Calculated properties

Crystal  Case  Method  Remark  Result
bare Al(111) slab  Ta atom (in Cl4Ta; bonded to 4 Cl, and to 4 Al of the surface) of the adsorbed product of the step TaCl5 → TaCl4* + Cl*, adsorption density 0.91 nm⁻²  r2SCAN ΔSCF on r2SCAN+rVV10 geometries  not checked against measurements; the product may have lower forms; less sure for a transition metal in a compound  EB(Ta 4f7/2) + Φ(adsorbate-free surface) − EB(Ta 4f7/2 of Ta bonded to 5 Cl in gas-phase TaCl₅) -5.92 eV; tantalum 4f7/2 chemical shift (initial-state part, relative to tantalum bonded to 5 Cl in TaCl₅ vapour, after adding the work function of the surface without adsorbates) -2.60 eV; final-state (FS) term of the Ta 4f7/2 CLS (ref. Ta bound to 5 Cl in TaCl₅ gas, adsorbate-free surface WF added) -3.32 eV
clean α-Al₂O₃(0001)  Ta atom (bonded to 5 F, and to 3 O of the surface) of intact adsorbed TaF5, adsorption density 0.73 nm⁻²  r2SCAN ΔSCF on r2SCAN+rVV10 geometries  not checked against measurements; less sure, as electrons probably drifted into a level that the hole pulls down; less sure for a transition metal in a compound  ΔBE(Ta 4f7/2) vs. gas-phase TaF₅ (reference Ta bonded to 5 F) -2.65 eV; final-state contribution to the Ta 4f7/2 core-level shift relative to Ta bonded to 5 F in gas-phase TaF₅ -2.14 eV